Simulation summary

ordered Ge0.75Si0.25 (P-4m2, #115), pressurized to 4 GPa | DFT-LDA (remark: doubtful: the gap is so narrow that the bands may be inverted) | m_e* 0.11 m0
TaAu2 (I4/mmm) | DFT (PBEsol) (remark: without LO-TO splitting) | top zone-centre optical mode 151 cm-1
Ti4Mo3Pt (Pmmm, #47) | DFT-LDA (remark: doubtful: it includes the strain energy of another functional's geometry) | formation energy from the elements -0.38 eV/atom
In2BiSbS6 (Pmn21, #31), +0.75% (100) biaxial strain | DFT (r2SCAN) | strain energy E_s 0.451 meV per atom | average in-plane normal stress (+ tensile, − compressive) 0.379 GPa
NbMoPtAl5 (Pmm2, #25) | TPSS | density of states within about 0.2 eV of the Fermi energy 0.428 states/eV per atom
Ir3Au (R-3m, #166), +2% (0001) biaxial strain | DFT (PBEsol) (remark: without LO-TO splitting) | top zone-centre optical mode 204 cm-1
Hg2Zn4SeTe5 (P3m1, #156) | PET-OMAD-S (machine-learned potential) (remark: without LO-TO splitting) | top zone-centre optical mode 215 cm-1
AuNi7 (Fm-3m, #225) | PET-OMat-S (machine-learned potential) | isotropic shear modulus μ (Hill approximation) 78.05 GPa | Hill Young's modulus E_H 206.1 GPa | C11 254.8 GPa | C12 159.3 GPa | C44 108.5 GPa | Poisson's ratio from the Hill-averaged bulk and shear moduli 0.320
CaGeN (P4/nmm) | DFT (r2SCAN) | formation energy from the elements -0.78 eV/atom
Ta3Mo2 (I4/mmm, #139) | DFT (r2SCAN) | ρ_ph(300 K) in the ab plane 8.953 μΩ cm | phonon-limited resistivity along the c axis at room temperature 13.05 μΩ cm | electron-phonon coupling constant λ 0.560 | electron mean free path (EMFP) at room temperature 8.096 nm
TiNbMoSi (P4mm), on the lattice of TiNbMoGa | r2SCAN+rVV10 | density of states within about 0.2 eV of the Fermi energy 0.691 states/eV per atom | mean Fermi speed 3.304 10⁵ m/s
beta-HgS (F-43m, #216), +3% (001) biaxial strain | optPBE-vdW | strain energy E_s 4.548 meV per atom | average in-plane normal stress (+ tensile, − compressive) 0.899 GPa